Simulation summary

thortveitite-type In₂Ge₂O₇ by a search for hops corrected in HSE06 (with a learned potential, which alone relaxed some or all structures) -> migration barrier for interstitial H in all three directions, by HSE06 0.617 eV
Sc₃Al₅O₁₂ [Ia-3d] by a search for hops corrected in HSE06 (with a learned potential, which alone relaxed some or all structures) -> migration barrier for interstitial H in all three directions, by HSE06 0.712 eV